Computed values

Task: estimate the PET-OMAD-S (machine-learned potential) result for PtCuAl2 (P-3m1).
Answer: elastic constant C$_{11}$ 96.21 GPa, elastic constant C$_{12}$ 116.1 GPa, elastic constant C$_{13}$ 85.94 GPa, elastic constant C$_{33}$ 238.5 GPa and elastic constant C$_{44}$ 50.76 GPa

Q: What does PET-MAD-S 1.6 (machine-learned potential) give for Hf$_{4}$N$_{5}$W (I4/mmm)?
A: The elastic constant C$_{11}$ is 370.8 GPa, the elastic constant C$_{12}$ is 253.1 GPa, the elastic constant C$_{13}$ is 104.7 GPa, the elastic constant C$_{33}$ is 474.8 GPa and the elastic constant C$_{44}$ is -507.8 GPa.

Q: What does GGA-PBEsol give for AuFe$_{3}$ (Pm$\bar{3}$m)?
A: The elastic constant C$_{11}$ is 236.1 GPa, the elastic constant C$_{12}$ is 161.2 GPa, the elastic constant C$_{44}$ is 113.3 GPa, the ν (Hill average) is 0.327, the longitudinal wave velocity of the polycrystalline aggregate is 4.880 km s⁻¹ and the v$_{t}$ (polycrystal) is 2.474 km s⁻¹.

Task: estimate the CHGNet 0.3.0 (machine-learned potential) result for CuFeOTe (P3m1) (remark: not the ground state).
Answer: elastic constant C$_{11}$ 91.88 GPa, elastic constant C$_{12}$ 68.14 GPa, elastic constant C$_{13}$ 35.66 GPa, elastic constant C$_{33}$ -0.34 GPa and elastic constant C$_{44}$ 0.53 GPa

Q: What does SevenNet-l3i5 (machine-learned potential) give for Ga$_{2}$InLaS$_{6}$ (P4/mmm) (remark: doubtful: it relaxed to a cell whose proportions differ from the given one's by over 8%)?
A: The elastic constant C$_{11}$ is 36.70 GPa, the elastic constant C$_{12}$ is 87.14 GPa, the elastic constant C$_{13}$ is 56.07 GPa, the elastic constant C$_{33}$ is 84.17 GPa and the elastic constant C$_{44}$ is -17.69 GPa.

Q: What does GGA-PBE give for TiCoAl2 (Fm-3m) (remark: doubtful: the cell is unstable against strain in DFT)?
A: The elastic constant C$_{11}$ is 111.2 GPa, the elastic constant C$_{12}$ is 139.3 GPa and the elastic constant C$_{44}$ is 41.43 GPa.

Task: estimate the GGA-PBEsol result for B2 NbRu (remark: doubtful: the cell is unstable against strain in DFT).
Answer: elastic constant C$_{11}$ 154.6 GPa, elastic constant C$_{12}$ 303.9 GPa and elastic constant C$_{44}$ 75.69 GPa

Q: What does MACE-MPA-0 (machine-learned potential) give for ordered LiTa$_{0.5}$Nb$_{0.5}$Se$_{3}$ (R3)?
A: The elastic constant C$_{11}$ is 54.46 GPa, the elastic constant C$_{12}$ is 27.25 GPa, the elastic constant C$_{13}$ is 24.76 GPa, the elastic constant C$_{33}$ is 64.67 GPa and the elastic constant C$_{44}$ is 2.00 GPa.

Task: estimate the PET-OMAD-S (machine-learned potential) result for CdSbAlS4 (I-4).
Answer: elastic constant C$_{11}$ 42.90 GPa, elastic constant C$_{12}$ 33.11 GPa, elastic constant C$_{13}$ 21.26 GPa, elastic constant C$_{33}$ 39.44 GPa and elastic constant C$_{44}$ -44.10 GPa

Task: estimate the GGA-PBEsol result for Ag$_{2}$O$_{2}$Sr (I4$_{1}$/amd) (remark: doubtful: the cell is unstable against strain in DFT).
Answer: elastic constant C$_{11}$ 92.76 GPa, elastic constant C$_{12}$ 37.98 GPa, elastic constant C$_{13}$ 73.98 GPa, elastic constant C$_{33}$ 222.6 GPa and elastic constant C$_{44}$ -77.71 GPa

Q: What does GGA-PBEsol give for Mo (Fm-3m) (remark: doubtful: the cell is unstable against strain in DFT)?
A: The elastic constant C$_{11}$ is 124.7 GPa, the elastic constant C$_{12}$ is 322.6 GPa and the elastic constant C$_{44}$ is 3.10 GPa.

Task: estimate the rVV10 result for Pb3ZnO4 (P4/mmm) (remark: doubtful).
Answer: elastic constant C$_{11}$ 134.2 GPa, elastic constant C$_{12}$ 59.97 GPa, elastic constant C$_{13}$ 31.47 GPa, elastic constant C$_{33}$ 40.81 GPa and elastic constant C$_{44}$ -3.13 GPa

Task: estimate the PET-OMat-S (machine-learned potential) result for O$_{2}$SnSr (P4mm) (at the lattice parameters of BaSnO$_{2}$).
Answer: elastic constant C$_{11}$ 47.50 GPa, elastic constant C$_{12}$ 50.08 GPa, elastic constant C$_{13}$ 11.32 GPa, elastic constant C$_{33}$ 9.87 GPa and elastic constant C$_{44}$ -1.21 GPa

Task: estimate the PET-OMat-S (machine-learned potential) result for Cu2Br3 (R-3c).
Answer: elastic constant C$_{11}$ 39.08 GPa, elastic constant C$_{12}$ 74.55 GPa, elastic constant C$_{13}$ 33.93 GPa, elastic constant C$_{33}$ 80.93 GPa and elastic constant C$_{44}$ -11.96 GPa

Task: estimate the PET-OMat-S (machine-learned potential) result for Fe3CoPdNi (P4mm).
Answer: elastic constant C$_{11}$ 132.2 GPa, elastic constant C$_{12}$ 181.1 GPa, elastic constant C$_{13}$ 120.8 GPa, elastic constant C$_{33}$ 215.6 GPa and elastic constant C$_{44}$ 88.71 GPa

Q: What does GGA-PBEsol give for SnSiO4 (F-43m) (on the lattice of TiSiO4)?
A: The elastic constant C$_{11}$ is 153.6 GPa, the elastic constant C$_{12}$ is 154.4 GPa and the elastic constant C$_{44}$ is 14.91 GPa.